Calculated properties

C15H17NO4 (space group P-1, triclinic); r2SCAN+rVV10; conduction-band effective mass at 2° from the a axis 2.8 mₑ; electron effective mass at 2° from the normal to the ab plane 15 mₑ
Ba2Ta5O9 (space group P4/mmm, tetragonal); r2SCAN; shortest Ta–O distance 1.97 Å; shortest Ba–O distance 2.83 Å
PtSnSe4 (space group C2/m); r2SCAN+rVV10; shear modulus 26.1 GPa; Young's modulus E 65.0 GPa; Poisson ratio (ν) 0.25; volumetric mass density 7.33 g cm⁻³; bulk modulus B 34.2 GPa; universal anisotropy index A^U 3.0
ordered Sr0.5Ca0.5Cu2 (space group Immm, orthorhombic); r2SCAN; imaginary part of the interband dielectric function at 3 eV 8.0; imaginary part of the interband dielectric function at 5 eV 3.2
Sr2CoPdIn4 (space group Amm2, orthorhombic); r2SCAN; magnetization M 0.0 μB/atom
PdAgZn4 (space group C2/m, monoclinic); r2SCAN; spectral width of the hyperbolic regime 0.00 eV; mean imaginary dielectric constant ε₂ due to interband transitions at wavelengths of 800 to 2500 nm 25
NbRh2Au (space group Pmmn, orthorhombic); r2SCAN; C_abs/V of a small sphere in water (400–700 nm) 8.0 μm²/μm³; C_abs/V of a small sphere in water (700–1350 nm) 3.5 μm²/μm³
ScMo6S8 (space group P1, triclinic); r2SCAN; ⟨q_Bader⟩(Sc) 1.84 e; ⟨q_Bader⟩(Mo) 1.00 e; ⟨q_Bader⟩(S) -0.98 e
YNiGa3Ge (space group I4mm, tetragonal); r2SCAN; mean imaginary dielectric constant ε₂ due to interband transitions at wavelengths of 800 to 2500 nm 37
K2Be3SiAs4 (space group C222, orthorhombic); r2SCAN; effective electron mass in the a direction 0.35 mₑ; electron m* (∥ c) 0.36 mₑ; electron effective mass along b 27 mₑ
Rb2WSCl5 (space group I4mm); r2SCAN+U+rVV10; critical temperature for antiferromagnetic order 4.3 K; mean-field critical temperature 11 K; ΘCW -7.4 K; bandwidth of spin-wave excitations 6.3 meV; maximum spin-wave velocity 4.1 km/s
C3H12Ga2N2Se7 (space group P2_1, monoclinic); r2SCAN+rVV10; density-of-states mass of conduction electrons 4.6 mₑ; NC (300 K) 2.5e+20 cm^-3; gap to the next-higher conduction band 0.00 eV; effective mass (holes) 3.0 mₑ; hole DOS effective mass 4.6 mₑ; effective density of states in the valence band at 300 K 2.5e+20 cm^-3
Ti3Ta (space group Cmcm); r2SCAN; zz component of the Ta electric-field-gradient tensor in its principal axis system 7.34 ×10²¹ V/m²; Ta quadrupolar asymmetry parameter ηQ 0.99; modulus of the tantalum nuclear quadrupole coupling e²Qq/h 563 MHz; highest NQR transition frequency for Ta 108 MHz
CdMn2Cl6 (space group P-31m); r2SCAN+U+rVV10; in-plane (ab) hole effective mass 3.7 mₑ
CsCuBeS2 (space group Cmme, orthorhombic); HSE06; calculated band gap 2.9 eV
V3CS3 (space group P2_1/m, monoclinic); r2SCAN; occupation n_3d per V atom 3.8; DOS-weighted average of E − EF over occupied V 3d states -2.92 eV; occupation n_2p per C atom 3.4; DOS-weighted average of E − EF over occupied C 2p states -4.44 eV; occupation n_3p per S atom 4.5; DOS-weighted average of E − EF over occupied S 3p states -3.89 eV
CuMnIO6 (space group P42nm); r2SCAN; calculated smallest direct band-gap energy Eg,dir 0.32 eV; calculated energy gap including spin-orbit interaction 0.29 eV
Sr3Th2UN6 (space group C2/m, monoclinic); r2SCAN; V/N 17 Å3/atom
Ca3Ir2B (space group C2/c, monoclinic); r2SCAN; C_abs/V of a small sphere in water (400–700 nm) 17 μm²/μm³; C_abs/V of a small sphere in water (700–1350 nm) 7.9 μm²/μm³
La3RuN (space group Pnma, orthorhombic); r2SCAN; occupation n_5d per La atom 1.9; DOS-weighted average of E − EF over occupied La 5d states -1.99 eV; occupation n_4f per La atom 0.2; DOS-weighted average of E − EF over occupied La 4f states -1.85 eV; occupation n_4d per Ru atom 7.4; DOS-weighted average of E − EF over occupied Ru 4d states -1.84 eV
CsCoC4O4 (space group I-4); r2SCAN; B/G ratio 2.53; longitudinal speed of sound 2.53 km/s; speed of sound (transverse waves) 1.29 km/s; vm 1.44 km/s; Debye temperature 162 K; minimum lattice thermal conductivity κ_min 0.41 W/m-K
EuGaSn (space group P63/mmc); r2SCAN; magnetization M 0.0 μB/atom
AgIrO4 (space group P-1, triclinic); HSE06; max. abs. magnetic moment per Ir atom (within atomic spheres) 0.87 Bohr magnetons; max. abs. magnetic moment per O atom (within atomic spheres) 0.37 Bohr magnetons; max. abs. magnetic moment per Ag atom (within atomic spheres) 0.35 Bohr magnetons
In2GaCrBr6 (space group R-3, rhombohedral); r2SCAN+U+rVV10; shortest Cr–Br distance 2.53 Å; shortest Ga–Br distance 2.90 Å; shortest In–Br distance 3.35 Å